HSE06 gives a neutral magnesium-on-silver antisite defect in Mg$_3$Y$_3$Ag$_2$Zn in #157 (27-atom cell) a mean density of states in a window of roughly ±0.4 eV centred on E$_F$ of 0.593 states/eV per atom.
HSE06 gives CoPt$_2$Cu$_2$(11$\bar{2}$0) in #160 (8.0 Å film) (remark: doubtful) a work function φ of 4.56 eV.
TASK predicts that NbPd$_2$(010) in #71 (7.8 Å film) has a work function φ of 3.80 eV.
PBEsol predicts that ZrFeNi$_4$ in #216 has a net magnetic moment μ of 0.61 μ_B/atom.
HSEsol predicts that nickel(II) metavanadate (NiV$_2$O$_6$) in #38 has a theoretical bandgap of 3.09 eV.
r2SCAN gives CoRhNi$_2$Cu$_3$ in #11 a volume of 11.6 Å³ per atom.
rMS-RPBEl predicts that Ti$_3$Ir(110) in #225 (4.4 Å film) (remark: doubtful: it includes the strain energy of another functional's geometry) has a surface energy σ of 1.98 J m-2.
DD-r2SCANH gives hafnium substituting for lanthanum (19-fold site) in La$_2$Ti$_2$SiO$_9$ in #12 (1 in 4) (remark: doubtful) a net spin magnetization integrated over the cell of 0.001 μB and a largest local spin magnetic moment μ$_{spin}$ of 0.379 μB.
PBEsol gives a neutral platinum-on-tin antisite defect in Pt$_2$GeSn in #59 (32-atom cell, from the pure elements) an energy of formation of 1.57 eV.
MS0 gives a sheet of Hf2Zr3S7Se3 in Cm (2 layers) an ionization energy of 6.21 eV.
TM gives nickel substituting for cobalt in CaCo$_4$Cu$_3$O$_{12}$ in #204 (1 in 8) a mean density of states in a window of roughly ±0.4 eV centred on E$_F$ of 0.401 states/eV per atom, a spin polarization near E$_F$ of -8.06 %, a net spin magnetization integrated over the cell of 12.63 μB and a largest local spin magnetic moment μ$_{spin}$ of 1.384 μB.
LDA predicts that S substituting for P (next to 1 B) in Ga2B3P5 in Imm2 (1 in 15) (remark: doubtful: it includes the strain energy of another functional's geometry) has a substitutional energy of 0.07 eV.
PBEsol gives a neutral vacancy on the zinc sublattice (site 2 of 3) in Zn$_3$Al$_2$O$_6$ in #160 (44-atom cell, from the pure elements) an energy of formation of 5.44 eV.
PET-OMat-S (machine-learned potential) gives CoAl$_3$ in #136 a bulk modulus of 108 GPa.
r2SCAN predicts that tin substituting for copper in stannite CZGeSe in #121 (1 in 8) has a substitutional energy of 2.06 eV.
PBEsol predicts that AgZnGaS$_3$ in #8 has a volume of 20.4 Å³ per atom.
r2SCAN+SOC gives the (010) surface of InGaS2Se in Cm (7.6 Å film) an electron affinity of 4.12 eV.
r2SCAN predicts that a neutral In vacancy (site 7 of 8) in In8P3AsSb4 in Pm (32-atom cell, from the pure elements) has an energy of formation of 3.39 eV.
HSE06+D3(BJ) gives VS$_2$H in #160 an absorption edge at α = 10 μm⁻¹ of 2.792 eV, a spectral reflectance at 589 nm of 35.61 %, a refractive index n (λ = 589 nm) of 3.959, an extinction coefficient k at 589 nm of 0.000, a refractive index n (λ = 193 nm) of 1.779 and an extinction coefficient k at 193 nm of 2.498.
r2SCAN gives a (110) film of Hf$_3$RuZn$_2$ (about 9 Å thick, with Mn for the outermost Ru) a work function φ of 4.35 eV.
HSE06 predicts that TaNbPd(100) in #129 (8.2 Å film) has a theoretical bandgap of 0.00 eV.
r2SCAN-L predicts that arsenic substituting for antimony (9-fold site) in BaPd$_6$Sb$_4$ in #187 (1 in 12) (remark: doubtful: it includes the strain energy of another functional's geometry) has a substitutional energy of 0.44 eV.
rMS-RPBEl predicts that tungsten at a substitutional site in zirconium (Zr) in #225 (1 in 27) (remark: doubtful: it includes the strain energy of another functional's geometry) has a substitutional energy of 1.33 eV.
LDA predicts that phosphorus substituting for vanadium in zircon scandium orthovanadate (1 in 6) (remark: doubtful: it includes the strain energy of another functional's geometry) has a substitutional energy of -0.11 eV.